Computed values

Cl substituting for Al at the coincidence interface of RuAl(110) with N-terminated TiN(111), one solute atom per 1.64 nm², matched at 13:21 surface cells, rotated by 11.3°, TiN strained by 1.7% and -1.2% by DFT (r2SCAN) (remark: this method missed its lab check; an idealized interface, with no sites tried inside the TiN; the host has moments that may be an artifact; may not be fully relaxed) -> Rice-Wang change in the work of separation per solute atom (negative if embrittling) (solute on the TiN fracture surface) -1.82 eV, change in the work of separation per area (solute on the TiN fracture surface) -0.18 J/m²
electron-induced fragmentation of gas-phase OsCl into Cl⁺, a neutral osmium atom and 2 outgoing electrons by PBE0-D3(BJ)//ωB97X-D3(BJ) (remark: not checked against measurements; includes a large, rough spin-orbit shift) -> thermochemical threshold energy at 0 K 16.70 eV
proton bound to O at the head-to-tail 90° domain wall on (101) in tetragonal PbTiO3, charge: +1, defect position (nonpolar parent cell): (0.5, 0, 0.5), domain-wall area per defect: 89 Å² by LDA on r2SCAN+rVV10 geometries (remark: not checked against measurements; the periodic cell distorts the wall's potential step; uncorrected for its images' field, which can attract the wall) -> binding energy to the wall (positive if they attract) 0.134 eV, size of its energy difference between the two domains 0.000 eV
one-third dissociated H₂S monolayer on zinc-blende ZnS(110) (one molecule per surface Zn, fragments SH and H), band of the wag of SH2 bonded to Zn (mixed with the bend of SH bonded to Zn; rock of SH2 bonded to Zn; the higher in wavenumber of 2 such; one mode per cell), lateral cell size 1.2 nm² by r2SCAN+rVV10 (remark: not checked against measurements) -> infrared intensity (per cell, field normal to the surface) 0.1 km/mol
near-interface oxygen vacancy in a-HfO₂/a-In₃GaZn₂O₈, mixed Ga/In coordination (2 Ga, 2 In), 2.9 Å inside a-In₃GaZn₂O₈ from interface 1 by TASK (remark: one site in one model; a metastable level in HSE06; the glass itself may hold the carrier; a charge may be bound only by the small cell; the same calculation in HSE06 missed its lab check) -> transition level above valence band of amorphous In3GaZn2O8 (+1/0) 1.59 eV
bare AlN(10-10), N atom (bonded to 2 C, and to Al of the surface) of intact adsorbed pyridine, coverage 1.08 per nm² by r2SCAN on r2SCAN+rVV10 geometries -> Bader charge of N (ground state) -1.49 e
near-interfacial oxygen vacancy in the Al₂O₃/Ge(001) system, 0.4 Å into the amorphous Al2O3 from interface 1, the upper (001) face of Ge against Al2O3, total charge 0, reaction: among the atoms of the O vacancy + H2, a step that breaks Ge-H, Ge-H and Al-O and forms Ge-H, Ge-H, Ge-O, O-Al, Al-O and Al-H by r2SCAN + transition-state theory with a kT/h prefactor (remark: one path at one site in one model; a more direct path may be much lower; not checked against measurements) -> log10 of the zero-point-corrected forward rate per second (at 125 °C) -1.1, log10 of the zero-point-corrected forward rate per second (at 400 °C) 4.9, log10 of the zero-point-corrected reverse rate per second (at 125 °C) 4.3, log10 of the zero-point-corrected reverse rate per second (at 400 °C) 8.1
Si/C co-substituted wurtzite Al₀.₆₇Sc₀.₃₃N (4.17% of cation sites Si, 4.17% of anion sites C), zero external stress, random alloy modelled by one Al₃₀Sc₁₆Si₂C₂N₄₆ SQS, no domain walls by r2SCAN+rVV10 (remark: not checked against measurements) -> piezoelectric constant e33 2.49 C/m², piezoelectric constant e31 -0.75 C/m², piezoelectric constant e15 -0.24 C/m², piezoelectric constant e31,f of a clamped film -2.24 C/m²